Computed values

Calculations on HfAgZn11 (C2/m) with r²SCAN yield an avg. Im ε_inter for λ from 800 to 2500 nm of 45.
Calculations on Sc6SiTe3S2 (C2/m) with r²SCAN yield an avg. Im ε_inter for λ from 800 to 2500 nm of 9.5.
Calculations on Ti4InAsN2 (P-6m2) with r²SCAN yield an avg. Im ε_inter for λ from 800 to 2500 nm of 37.
Calculations on HfZrAu (I4mm) with r²SCAN yield an avg. Im ε_inter for λ from 800 to 2500 nm of 36.
Calculations on Sc3Ge2S (Immm) with r²SCAN yield an avg. Im ε_inter for λ from 800 to 2500 nm of 18.
Calculations on Pt4GaGe (P4/mmm) with r²SCAN yield an avg. Im ε_inter for λ from 800 to 2500 nm of 29.
With r²SCAN, we obtain for SrCaPt2Sn4 (Amm2) an avg. Im ε_inter for λ from 800 to 2500 nm of 21.
Calculations on Hf6CO (C2/m) with r²SCAN yield an avg. Im ε_inter for λ from 800 to 2500 nm of 30.